Simulation summary

BaRh₄SO₇ (#8), close pair
functional: DFT-HSE06
remark: doubtful: the cells may be in different spin or electronic states, so their differences needn't come from the stated change
calculated maximum gap around the Fermi energy: 0.699 eV
calculated HOMO-LUMO energy gap ΔEHL: 0.496 eV

15R-silicon carbide, Pt incorporated on the Si sublattice (PtSi) (site 4 of 5), 1 in 35
functional: DFT-r2SCAN
calculated maximum gap around the Fermi energy: 0.981 eV
calculated HOMO-LUMO energy gap ΔEHL: 0.000 eV
measured: undoped SiC (15R, R3m): band gap 2.99 eV (indirect)

sphalerite zinc telluride, Be incorporated on the Zn sublattice (BeZn), 1 in 16
functional: DD-RSH-CAM
calculated maximum gap around the Fermi energy: 2.665 eV
calculated HOMO-LUMO energy gap ΔEHL: 2.665 eV
measured: undoped ZnTe (cubic, F-43m): band gap 2.28 eV (300 K, direct)

AgNCO (#11), Re incorporated on the Ag sublattice (ReAg), 1 in 8
functional: HISS
calculated maximum gap around the Fermi energy: 2.344 eV
calculated HOMO-LUMO energy gap ΔEHL: 2.344 eV
total spin moment per cell: 4 Bohr magnetons

Sb₂Se₂Te (#166), Ta incorporated on the Sb sublattice (TaSb), 1 in 14
functional: DFT-HSE06
calculated maximum gap around the Fermi energy: 0.974 eV
calculated HOMO-LUMO energy gap ΔEHL: 0.000 eV

Cu₂ZnSiS₂Se₂ (#5)
functional: HISS
calculated maximum gap around the Fermi energy: 2.601 eV
calculated HOMO-LUMO energy gap ΔEHL: 2.601 eV

CaMgTi₂O₆ (#146)
functional: DFT-HSE06
calculated maximum gap around the Fermi energy: 5.331 eV
calculated HOMO-LUMO energy gap ΔEHL: 5.331 eV

Mg₃Sn₅O₈ (#99), Ge incorporated on the Sn sublattice (GeSn) (site 1 of 4), 1 in 10
functional: PBEsol0
calculated maximum gap around the Fermi energy: 2.416 eV
calculated HOMO-LUMO energy gap ΔEHL: 2.416 eV

ordered In₀.₅Al₁.₅BAs₃ (#1)
functional: DFT-HSE06
calculated maximum gap around the Fermi energy: 0.615 eV
calculated HOMO-LUMO energy gap ΔEHL: 0.615 eV

ordered ZnS₀.₂₅Se₀.₂₅Te₀.₅ (#160)
functional: DD-PBE0
calculated maximum gap around the Fermi energy: 1.286 eV
calculated HOMO-LUMO energy gap ΔEHL: 1.286 eV

SrPbCdO₂Cl₂ (#8)
functional: MN15-L
calculated maximum gap around the Fermi energy: 3.424 eV
calculated HOMO-LUMO energy gap ΔEHL: 3.424 eV

stannite CZTSe, W incorporated on the Sn sublattice (WSn), 1 in 4
functional: r2SCAN0
calculated maximum gap around the Fermi energy: 1.362 eV
calculated HOMO-LUMO energy gap ΔEHL: 1.362 eV
total spin moment per cell: 2 Bohr magnetons
largest single-site spin moment (m_max): 1.366 Bohr magnetons
measured: undoped Cu2ZnSnSe4 (kesterite, I-4): band gap 1.05 eV (300 K, direct)

Mg4Zn4S5Te3 (P3m1), neutral Te vacancy (site 1 of 3), 64-atom cell
functional: DFT-HSE06
calculated maximum gap around the Fermi energy: 1.001 eV
calculated HOMO-LUMO energy gap ΔEHL: 1.001 eV

Na₂CdSnTe₄ (#82), Ge incorporated on the Sn sublattice (GeSn), 1 in 4
functional: RS-DDH
calculated maximum gap around the Fermi energy: 2.057 eV
calculated HOMO-LUMO energy gap ΔEHL: 2.057 eV

TeO₂ (tellurium dioxide) (#19)
functional: evGW@r2SCAN
calculated maximum gap around the Fermi energy: 4.935 eV
calculated HOMO-LUMO energy gap ΔEHL: 4.935 eV
measured: TeO2 (P41212): optical gap 3.5 eV

Ga₅AlAsSb₅ (#156)
functional: revPBE0
calculated maximum gap around the Fermi energy: 0.338 eV
calculated HOMO-LUMO energy gap ΔEHL: 0.338 eV

Zr₂SnPtSe₈ (#156)
functional: HISS+SOC
calculated maximum gap around the Fermi energy: 0.653 eV
calculated HOMO-LUMO energy gap ΔEHL: 0.653 eV

CsK2Sb (Fm-3m), Na substituting for Cs, 1 in 8
functional: LAK
calculated maximum gap around the Fermi energy: 1.044 eV
calculated HOMO-LUMO energy gap ΔEHL: 1.044 eV
measured: CsK2Sb (cubic, AlCu2Mn type, Fm-3m): band gap 1.0 eV (p-type)

GeSiCSn (#24), Sb incorporated on the Sn sublattice (SbSn), 1 in 8
functional: DFT-PBEsol
calculated maximum gap around the Fermi energy: 0.255 eV
calculated HOMO-LUMO energy gap ΔEHL: 0.000 eV

Ga₂SSe₂ (#9), neutral S vacancy (VS), 30-atom cell
functional: DFT-PBEsol
calculated maximum gap around the Fermi energy: 1.522 eV
calculated HOMO-LUMO energy gap ΔEHL: 1.522 eV

H₆AsNO₄ (#122)
functional: DFT-r2SCAN
calculated maximum gap around the Fermi energy: 5.077 eV
calculated HOMO-LUMO energy gap ΔEHL: 5.077 eV

BaAg₂TiF₈ (#10)
functional: DD-r2SCANH
calculated maximum gap around the Fermi energy: 5.955 eV
calculated HOMO-LUMO energy gap ΔEHL: 5.955 eV

Cd4ZnSeTe4 (I-4m2), neutral Cd-on-Te antisite (next to 2 Cd and 2 Zn), 30-atom cell
functional: DFT-HSE06
calculated maximum gap around the Fermi energy: 0.686 eV
calculated HOMO-LUMO energy gap ΔEHL: 0.686 eV

Rb₃AlF₆ (#87), neutral Rb vacancy (VRb) (8-fold site), 30-atom cell
functional: PBE0
remark: doubtful: the run may have ended in a false, metastable or unconverged electronic or spin state
calculated maximum gap around the Fermi energy: 8.382 eV
calculated HOMO-LUMO energy gap ΔEHL: 0.000 eV
total spin moment per cell: 0.500 Bohr magnetons
largest single-site spin moment (m_max): 0.133 Bohr magnetons

BaPdAsO₅ (#15)
functional: DFT-HSE06
calculated maximum gap around the Fermi energy: 1.669 eV
calculated HOMO-LUMO energy gap ΔEHL: 0.000 eV

Ga4Al3P3As4 (Cm), neutral H interstitial, 28-atom cell
functional: DFT-PBEsol
calculated maximum gap around the Fermi energy: 0.906 eV
calculated HOMO-LUMO energy gap ΔEHL: 0.000 eV

wurtzite CdSe (P63mc), Nb substituting for Cd, 5.56% Nb
functional: DSH
remark: doubtful
calculated maximum gap around the Fermi energy: 0.967 eV
measured: undoped CdSe (hexagonal, P63mc): band gap 1.7 eV

Cs3CdBr5 (I4/mcm), neutral Cs vacancy (11-fold site), 36-atom cell
functional: DFT-HSE06
calculated maximum gap around the Fermi energy: 4.334 eV
calculated HOMO-LUMO energy gap ΔEHL: 0.000 eV
total spin moment per cell: 1 Bohr magnetons
largest single-site spin moment (m_max): 0.351 Bohr magnetons

ZnIn2S2Se2 (P1), I substituting for Se (site 2 of 2), 1 in 10
functional: DFT-HSE06
calculated maximum gap around the Fermi energy: 2.073 eV
calculated HOMO-LUMO energy gap ΔEHL: 0.000 eV

cubic double perovskite strontium aluminum tantalate
functional: DFT-HSE06
calculated maximum gap around the Fermi energy: 5.245 eV
calculated HOMO-LUMO energy gap ΔEHL: 5.245 eV

Ga₃PAsSb (#31), neutral Sb vacancy (VSb), 24-atom cell
functional: DFT-HSE06
calculated maximum gap around the Fermi energy: 0.299 eV
calculated HOMO-LUMO energy gap ΔEHL: 0.000 eV

Cd₆SnO₈ (#225)
functional: DFT-r2SCAN
calculated maximum gap around the Fermi energy: 0.569 eV
calculated HOMO-LUMO energy gap ΔEHL: 0.569 eV